According to HSE06, CuMo<sub>2</sub>Nb (Ama2) has a cell volume per atom of 15.1 Å3/atom.
According to LDA, MgHfZnGa (Pmmm) (+1.5% biaxial strain in the (010) plane) has a DOS near E<sub>F</sub> (about ±0.2 eV) of 0.347 states/eV per atom and a mean Fermi velocity ⟨v<sub>F</sub>⟩ of 6.076 10⁵ m/s.
At the WC level, Al<sub>3</sub>CuPd<sub>4</sub> (P4/mmm) shows a DOS near E<sub>F</sub> (about ±0.2 eV) of 0.358 states/eV per atom.
At the MS1 level, TlTeS (P1) (+2.25% biaxial strain in the (001) plane, other dimensions held) shows a computed electronic band gap of 1.28 eV.
At the HSE06 level, OSZn<sub>2</sub> (Pmmn) shows a computed electronic band gap of 2.19 eV. As measured, ZnO0.5S0.5 (alloy) has a band gap of 2.6 eV (film).
At the AM05 level, Ti3Nb3Si4 (Amm2) (remark: doubtful: it includes the strain energy of another functional's geometry) shows an E<sub>f</sub> of -0.84 eV/atom.
At the optB88-vdW level, FeTl3 (P42/mnm) shows a DOS near E<sub>F</sub> (about ±0.4 eV) of 0.616 states/eV per atom, a spin polarization near E<sub>F</sub> of -6.96 % and a maximum atom-resolved spin moment of 2.412 Bohr magnetons.
According to r2SCAN, PtRh3 (P4/mmm) (on the lattice of PtAu3) has a DOS near E<sub>F</sub> (about ±0.2 eV) of 1.819 states/eV per atom, a mean Fermi velocity ⟨v<sub>F</sub>⟩ of 3.229 10⁵ m/s, an isotropically averaged Drude plasma energy of 6.641 eV, a Drude ħω_p (ab-plane component) of 6.903 eV, a Drude plasma energy ħω_p along the c axis of 6.082 eV and a ρ<sub>0λ</sub> averaged over transport directions of 4.856 10⁻¹⁶ Ω m².
At the PET-MAD-S 1.6 (machine-learned potential) level, Ge<sub>3</sub>Nb<sub>4</sub>SiZr<sub>4</sub> (I4mm) shows an elastic stiffness c11 of 268.4 GPa, an elastic stiffness c12 of 52.35 GPa, an elastic stiffness c13 of 67.61 GPa, an elastic stiffness c33 of 289.0 GPa and an elastic stiffness c44 of 71.74 GPa.
At the PET-OMAD-S (machine-learned potential) level, ordered Sn<sub>0.25</sub>Si<sub>0.75</sub> (Cm) shows a cell volume per atom of 23.3 Å3/atom.
At the PET-OMAD-S (machine-learned potential) level, MgNY<sub>3</sub> (Pm-3m) (+3% (001) biaxial strain) shows a lowest optical phonon frequency at Γ (imaginary shown as negative) of 116.6 1/cm.
At the TM level, RhSbV (F-43m) (at 7.5 GPa) shows a magnetic moment per atom of 0.33 μ_B/atom.
According to r²SCAN+SOC, GePb<sub>3</sub>Ti<sub>8</sub> (Imm2) (remark: doubtful: it includes the strain energy of another functional's geometry) has an E<sub>f</sub> of -0.23 eV/atom.
At the PET-OMAD-S (machine-learned potential) level, P<sub>2</sub>ScTiV<sub>2</sub> (I4mm) shows a VRH shear modulus G of 72.28 GPa, a VRH Young's modulus of 187.5 GPa, an elastic stiffness c11 of 200.4 GPa, an elastic stiffness c12 of 164.6 GPa, an elastic stiffness c13 of 87.83 GPa and an elastic stiffness c33 of 306.2 GPa.
At the PET-OMat-S (machine-learned potential) level, Cl<sub>6</sub>Cs<sub>2</sub>NaRh (Fm-3m) shows a bulk modulus K of 21 GPa.
According to HSE06, ordered RhCd<sub>0.5</sub>Hg<sub>1.5</sub> (Cmmm) has an E<sub>f</sub> of -0.04 eV/atom.
According to PBEsol, In<sub>2</sub>Pd (R-3m) (in the unit cell of AgIn<sub>2</sub>) has a DOS near E<sub>F</sub> (about ±0.2 eV) of 0.435 states/eV per atom and a mean Fermi velocity ⟨v<sub>F</sub>⟩ of 8.386 10⁵ m/s.
At the PBEsol level, AlPd<sub>2</sub>Pt (P4/mmm) shows a cell volume per atom of 14.3 Å3/atom.
According to PBEsol, Pb<sub>6</sub>S<sub>2</sub>SeTe<sub>3</sub> (Cm) (remark: doubtful) has a harmonic average of the effective mass of holes over crystal directions of 0.099 m_e.
According to LDA, Al<sub>2</sub>CuSc<sub>3</sub> (P4/mmm) has a cell volume per atom of 17.5 Å3/atom.
At the HSE06+D3 level, PF<sub>3</sub> (phosphorus(III) fluoride) (Ama2) shows a density of 1.999 g cm⁻³, a mean NN distance of 1.576 Å, a lattice parameter a of 8.022 Å, a lattice parameter b of 8.093 Å, a c of 4.502 Å and a ⟨d⟩ from the P site to its 3 NNs of 1.576 Å.
At the HSE06 level, Ti3MoAl2 (P-3m1) shows a bulk modulus K of 153 GPa.
According to PBEsol, SrTa<sub>2</sub>O<sub>6</sub> (strontium metatantalate) (P-31m) (remark: without LO-TO splitting) has a highest phonon wavenumber at q = 0 (without LO–TO splitting) of 753 1/cm.
At the r2SCAN level, B<sub>4</sub>Co<sub>2</sub>LaRu<sub>2</sub>Y (C222) (-0.75% strain applied along the [100] axis) (remark: without LO-TO splitting) shows a highest phonon wavenumber at q = 0 (without LO–TO splitting) of 732 1/cm.
At the AM05 level, γ-As<sub>2</sub>Rh<sub>2</sub>Sr shows a cell volume per atom of 19.3 Å3/atom.
According to r2SCAN, LaSeO3H (P21/m) (remark: doubtful) has a harmonic average of the effective mass of holes over crystal directions of 0.761 m_e.
According to TPSS, cubic trisodium antimonide (Fm-3m) (uniaxial [001] strain of +1%, laterally clamped) has a ΔE vs. the undeformed cell of -0.219 meV/atom and a uniaxial normal stress (compression negative) of 0.288 GPa.
At the MACE-MPA-0 (machine-learned potential) level, CaRb<sub>2</sub>S<sub>4</sub>Th (P2/m) shows a lowest optical phonon frequency at Γ (imaginary shown as negative) of 55.85 1/cm.
At the HSE06 level, CuGa<sub>2</sub>Pd (P4/mmm) (remark: without LO-TO splitting) shows a highest phonon wavenumber at q = 0 (without LO–TO splitting) of 195 1/cm.
At the vdW-DF-cx level, GaNi<sub>2</sub>Zr<sub>3</sub> (P4/mmm) shows a DOS near E<sub>F</sub> (about ±0.2 eV) of 0.864 states/eV per atom.
At the rMS-RPBEl level, Al<sub>3</sub>CoNiRu (P4mm) (+2% (110) biaxial strain) shows a cell volume per atom of 12.7 Å3/atom.
According to LDA, CuIn2AsSe2 (I-4m2) has an E<sub>f</sub> of -0.33 eV/atom.